{"formula": "BiCd₂I₇", "sg": "P-1", "xc": "r2SCAN+rVV10", "volume per atom [Å3/atom]": 42.1}
{"formula": "Ni9As", "sg": "P-1", "xc": "PBE", "volume per atom [Å3/atom]": 11.2}